First-principles data

* the gas-phase reaction BiH2(NEtMe) → BiH2(NHMe) + C2H4: transition-state theory on CCSD(T)//PBE0-D3(BJ) (remark: not checked against measurements) log10 of the first-order rate coefficient at the high-pressure limit, in s⁻¹, at 200 °C -14.3, log10 of the first-order rate coefficient at the high-pressure limit, in s⁻¹, at 300 °C -9.4, log10 of the first-order rate coefficient at the high-pressure limit, in s⁻¹, at 400 °C -6.0
* the gas-phase reaction HfCl3(OEt) → HfCl3(OH) + C2H4: transition-state theory on ωB97M(2)//PBE0-D3(BJ) (remark: not checked against measurements) log10 of the first-order rate coefficient at the high-pressure limit, in s⁻¹, at 200 °C -14.9, log10 of the first-order rate coefficient at the high-pressure limit, in s⁻¹, at 300 °C -9.8, log10 of the first-order rate coefficient at the high-pressure limit, in s⁻¹, at 400 °C -6.3
* the gas-phase reaction HfCpEt3 → HfCpHEt2 + C2H4: transition-state theory on r2SCAN-D4//ωB97M-V (remark: not checked against measurements; the saddle lies below the separated products) log10 of the first-order rate coefficient at the high-pressure limit, in s⁻¹, at 200 °C -0.6, log10 of the first-order rate coefficient at the high-pressure limit, in s⁻¹, at 300 °C 1.6, log10 of the first-order rate coefficient at the high-pressure limit, in s⁻¹, at 400 °C 3.2
* gas-phase reaction WHF3 → WF2 + HF: transition-state theory on ωB97M(2)//PBE0-D3(BJ) (remark: not checked against measurements) log10 of the first-order rate coefficient at the high-pressure limit, in s⁻¹, at 200 °C -17.3, log10 of the first-order rate coefficient at the high-pressure limit, in s⁻¹, at 300 °C -11.9, log10 of the first-order rate coefficient at the high-pressure limit, in s⁻¹, at 400 °C -8.2
* gas-phase reaction SiH3(tBu) → SiH4 + Me2C=CH2: transition-state theory on CCSD(T)//PBE0-D3(BJ) (remark: not checked against measurements) log10 of the first-order rate coefficient at the high-pressure limit, in s⁻¹, at 200 °C -27.1, log10 of the first-order rate coefficient at the high-pressure limit, in s⁻¹, at 300 °C -20.0, log10 of the first-order rate coefficient at the high-pressure limit, in s⁻¹, at 400 °C -15.0
* gas-phase reaction CdEt2 → CdHEt + C2H4: transition-state theory on ωB97M-V//PBE0-D3(BJ) (remark: not checked against measurements) log10 of the first-order rate coefficient at the high-pressure limit, in s⁻¹, at 200 °C -10.3, log10 of the first-order rate coefficient at the high-pressure limit, in s⁻¹, at 300 °C -6.2, log10 of the first-order rate coefficient at the high-pressure limit, in s⁻¹, at 400 °C -3.3
* gas-phase reaction GaH2(NMe2) → GaH + HNMe2: transition-state theory on r2SCAN-D4//PBE0-D3(BJ) (remark: not checked against measurements) log10 of the first-order rate coefficient at the high-pressure limit, in s⁻¹, at 200 °C -11.5, log10 of the first-order rate coefficient at the high-pressure limit, in s⁻¹, at 300 °C -7.1, log10 of the first-order rate coefficient at the high-pressure limit, in s⁻¹, at 400 °C -3.9
* the gas-phase reaction PH2(OEt) → PH + EtOH: transition-state theory on CCSD(T)//PBE0-D3(BJ) (remark: not checked against measurements; the products need a change of spin) log10 of the first-order rate coefficient at the high-pressure limit, in s⁻¹, at 200 °C -15.9, log10 of the first-order rate coefficient at the high-pressure limit, in s⁻¹, at 300 °C -10.7, log10 of the first-order rate coefficient at the high-pressure limit, in s⁻¹, at 400 °C -7.0
* gas-phase reaction GeCl3(OMe) → GeHCl3 + HCHO: transition-state theory on r2SCAN-D4//PBE0-D3(BJ) (remark: not checked against measurements) log10 of the first-order rate coefficient at the high-pressure limit, in s⁻¹, at 200 °C -18.1, log10 of the first-order rate coefficient at the high-pressure limit, in s⁻¹, at 300 °C -12.7, log10 of the first-order rate coefficient at the high-pressure limit, in s⁻¹, at 400 °C -8.9
* gas-phase reaction TeH(SMe) → Te + MeSH: transition-state theory on CCSD(T)//PBE0-D3(BJ) (remark: not checked against measurements; the products need a change of spin) log10 of the first-order rate coefficient at the high-pressure limit, in s⁻¹, at 200 °C -0.8, log10 of the first-order rate coefficient at the high-pressure limit, in s⁻¹, at 300 °C 1.6, log10 of the first-order rate coefficient at the high-pressure limit, in s⁻¹, at 400 °C 3.3
* gas-phase reaction Ti(iPr)Cl3 → TiHCl3 + propene: transition-state theory on ωB97M(2)//PBE0-D3(BJ) (remark: not checked against measurements; the saddle lies below the separated products) log10 of the first-order rate coefficient at the high-pressure limit, in s⁻¹, at 200 °C -2.5, log10 of the first-order rate coefficient at the high-pressure limit, in s⁻¹, at 300 °C 0.2, log10 of the first-order rate coefficient at the high-pressure limit, in s⁻¹, at 400 °C 2.1
* gas-phase reaction SnCl3(NHtBu) → SnCl3(NH2) + Me2C=CH2: transition-state theory on ωB97M-V//PBE0-D3(BJ) (remark: not checked against measurements) log10 of the first-order rate coefficient at the high-pressure limit, in s⁻¹, at 200 °C -16.1, log10 of the first-order rate coefficient at the high-pressure limit, in s⁻¹, at 300 °C -10.8, log10 of the first-order rate coefficient at the high-pressure limit, in s⁻¹, at 400 °C -7.1
* gas-phase reaction AlMe2(NEtMe) → AlMe2(NHMe) + C2H4: transition-state theory on ωB97M-V (remark: not checked against measurements) log10 of the first-order rate coefficient at the high-pressure limit, in s⁻¹, at 200 °C -19.0, log10 of the first-order rate coefficient at the high-pressure limit, in s⁻¹, at 300 °C -13.3, log10 of the first-order rate coefficient at the high-pressure limit, in s⁻¹, at 400 °C -9.2
* gas-phase reaction ZnH(NiPr2) → Zn + HNiPr2: transition-state theory on ωB97M-V//PBE0-D3(BJ) (remark: not checked against measurements; spin-contaminated) log10 of the first-order rate coefficient at the high-pressure limit, in s⁻¹, at 200 °C -16.7, log10 of the first-order rate coefficient at the high-pressure limit, in s⁻¹, at 300 °C -11.4, log10 of the first-order rate coefficient at the high-pressure limit, in s⁻¹, at 400 °C -7.7
* gas-phase reaction SiH3(CH2Ph) → SiH2 + toluene: transition-state theory on CCSD(T)//PBE0-D3(BJ) (remark: not checked against measurements) log10 of the first-order rate coefficient at the high-pressure limit, in s⁻¹, at 200 °C -17.8, log10 of the first-order rate coefficient at the high-pressure limit, in s⁻¹, at 300 °C -12.2, log10 of the first-order rate coefficient at the high-pressure limit, in s⁻¹, at 400 °C -8.4
* gas-phase reaction Zr(nPr)4 → ZrH(nPr)3 + propene: transition-state theory on r2SCAN-D4//ωB97M-V (remark: not checked against measurements; the saddle lies below the separated products) log10 of the first-order rate coefficient at the high-pressure limit, in s⁻¹, at 200 °C 1.6, log10 of the first-order rate coefficient at the high-pressure limit, in s⁻¹, at 300 °C 3.5, log10 of the first-order rate coefficient at the high-pressure limit, in s⁻¹, at 400 °C 4.8
* the gas-phase reaction InMe2(nPr) → InHMe2 + propene: transition-state theory on ωB97M(2)//PBE0-D3(BJ) (remark: not checked against measurements) log10 of the first-order rate coefficient at the high-pressure limit, in s⁻¹, at 200 °C -3.6, log10 of the first-order rate coefficient at the high-pressure limit, in s⁻¹, at 300 °C -0.7, log10 of the first-order rate coefficient at the high-pressure limit, in s⁻¹, at 400 °C 1.3
* gas-phase reaction Be(NEt2)2 → Be(NHEt)(NEt2) + C2H4: transition-state theory on ωB97M-V//PBE0-D3(BJ) (remark: not checked against measurements) log10 of the first-order rate coefficient at the high-pressure limit, in s⁻¹, at 200 °C -18.5, log10 of the first-order rate coefficient at the high-pressure limit, in s⁻¹, at 300 °C -12.9, log10 of the first-order rate coefficient at the high-pressure limit, in s⁻¹, at 400 °C -8.9
* gas-phase reaction Ti(nPr)(NMe2)3 → TiH(NMe2)3 + propene: transition-state theory on PBE0-D3(BJ) (remark: not checked against measurements) log10 of the first-order rate coefficient at the high-pressure limit, in s⁻¹, at 200 °C -3.6, log10 of the first-order rate coefficient at the high-pressure limit, in s⁻¹, at 300 °C -0.7, log10 of the first-order rate coefficient at the high-pressure limit, in s⁻¹, at 400 °C 1.3
* gas-phase reaction TaCl4(NEtMe) → TaHCl4 + MeN=CHMe: transition-state theory on PBE0-D3(BJ) (remark: not checked against measurements; the saddle lies below the separated products) log10 of the first-order rate coefficient at the high-pressure limit, in s⁻¹, at 200 °C -5.2, log10 of the first-order rate coefficient at the high-pressure limit, in s⁻¹, at 300 °C -2.0, log10 of the first-order rate coefficient at the high-pressure limit, in s⁻¹, at 400 °C 0.2
* the gas-phase reaction GeH3(NHMe) → GeH2 + MeNH2: transition-state theory on ωB97M(2)//PBE0-D3(BJ) (remark: not checked against measurements) log10 of the first-order rate coefficient at the high-pressure limit, in s⁻¹, at 200 °C -12.7, log10 of the first-order rate coefficient at the high-pressure limit, in s⁻¹, at 300 °C -8.2, log10 of the first-order rate coefficient at the high-pressure limit, in s⁻¹, at 400 °C -5.0
* gas-phase reaction InCl2(NHiPr) → InCl2(NH2) + propene: transition-state theory on CCSD(T)//PBE0-D3(BJ) (remark: not checked against measurements) log10 of the first-order rate coefficient at the high-pressure limit, in s⁻¹, at 200 °C -15.9, log10 of the first-order rate coefficient at the high-pressure limit, in s⁻¹, at 300 °C -10.8, log10 of the first-order rate coefficient at the high-pressure limit, in s⁻¹, at 400 °C -7.2
* gas-phase reaction Y(NMe2)3 → YH(NMe2)2 + MeN=CH2: transition-state theory on CCSD(T)//PBE0-D3(BJ) (remark: not checked against measurements; the saddle lies below the separated products) log10 of the first-order rate coefficient at the high-pressure limit, in s⁻¹, at 200 °C -1.8, log10 of the first-order rate coefficient at the high-pressure limit, in s⁻¹, at 300 °C 1.8, log10 of the first-order rate coefficient at the high-pressure limit, in s⁻¹, at 400 °C 4.4
* gas-phase reaction SiF3(NHiPr) → SiHF3 + HN=CMe2: transition-state theory on ωB97M(2)//PBE0-D3(BJ) (remark: not checked against measurements) log10 of the first-order rate coefficient at the high-pressure limit, in s⁻¹, at 200 °C -19.8, log10 of the first-order rate coefficient at the high-pressure limit, in s⁻¹, at 300 °C -14.1, log10 of the first-order rate coefficient at the high-pressure limit, in s⁻¹, at 400 °C -10.1
* the gas-phase reaction Ta(NEt)(OiPr)3 → Ta(NEt)H(OiPr)2 + Me2CO: transition-state theory on ωB97M-V//PBE0-D3(BJ) (remark: not checked against measurements; the saddle lies below the separated products) log10 of the first-order rate coefficient at the high-pressure limit, in s⁻¹, at 200 °C -7.0, log10 of the first-order rate coefficient at the high-pressure limit, in s⁻¹, at 300 °C -3.4, log10 of the first-order rate coefficient at the high-pressure limit, in s⁻¹, at 400 °C -0.9
* gas-phase reaction GaMe2(vinyl) → GaHMe2 + C2H2: transition-state theory on r2SCAN-D4//PBE0-D3(BJ) (remark: not checked against measurements) log10 of the first-order rate coefficient at the high-pressure limit, in s⁻¹, at 200 °C -9.8, log10 of the first-order rate coefficient at the high-pressure limit, in s⁻¹, at 300 °C -5.7, log10 of the first-order rate coefficient at the high-pressure limit, in s⁻¹, at 400 °C -2.9
* the gas-phase reaction B(vinyl)3 → BH(vinyl)2 + C2H2: transition-state theory on ωB97M-V//PBE0-D3(BJ) (remark: not checked against measurements) log10 of the first-order rate coefficient at the high-pressure limit, in s⁻¹, at 200 °C -8.8, log10 of the first-order rate coefficient at the high-pressure limit, in s⁻¹, at 300 °C -4.7, log10 of the first-order rate coefficient at the high-pressure limit, in s⁻¹, at 400 °C -1.8
* the gas-phase reaction Ge(OiPr)2 → Ge(OH)(OiPr) + propene: transition-state theory on CCSD(T)//PBE0-D3(BJ) (remark: not checked against measurements) log10 of the first-order rate coefficient at the high-pressure limit, in s⁻¹, at 200 °C -15.1, log10 of the first-order rate coefficient at the high-pressure limit, in s⁻¹, at 300 °C -10.1, log10 of the first-order rate coefficient at the high-pressure limit, in s⁻¹, at 400 °C -6.5
* the gas-phase reaction AlCl2(NHMe) → AlHCl2 + HN=CH2: transition-state theory on ωB97M-V//PBE0-D3(BJ) (remark: not checked against measurements; the saddle lies below the separated products) log10 of the first-order rate coefficient at the high-pressure limit, in s⁻¹, at 200 °C -6.2, log10 of the first-order rate coefficient at the high-pressure limit, in s⁻¹, at 300 °C -2.8, log10 of the first-order rate coefficient at the high-pressure limit, in s⁻¹, at 400 °C -0.5
* the gas-phase reaction As(OtBu)3 → As(OH)(OtBu)2 + Me2C=CH2: transition-state theory on ωB97M-V//PBE0-D3(BJ) (remark: not checked against measurements) log10 of the first-order rate coefficient at the high-pressure limit, in s⁻¹, at 200 °C -10.3, log10 of the first-order rate coefficient at the high-pressure limit, in s⁻¹, at 300 °C -6.0, log10 of the first-order rate coefficient at the high-pressure limit, in s⁻¹, at 400 °C -3.0
* gas-phase reaction Hf(NEtMe)(OMe)3 → Hf(NHMe)(OMe)3 + C2H4: transition-state theory on PBE0-D3(BJ) (remark: not checked against measurements) log10 of the first-order rate coefficient at the high-pressure limit, in s⁻¹, at 200 °C -17.7, log10 of the first-order rate coefficient at the high-pressure limit, in s⁻¹, at 300 °C -12.3, log10 of the first-order rate coefficient at the high-pressure limit, in s⁻¹, at 400 °C -8.5
* gas-phase reaction GaMe2(NMe2) → GaHMe2 + MeN=CH2: transition-state theory on r2SCAN-D4//PBE0-D3(BJ) (remark: not checked against measurements) log10 of the first-order rate coefficient at the high-pressure limit, in s⁻¹, at 200 °C -3.5, log10 of the first-order rate coefficient at the high-pressure limit, in s⁻¹, at 300 °C -0.5, log10 of the first-order rate coefficient at the high-pressure limit, in s⁻¹, at 400 °C 1.6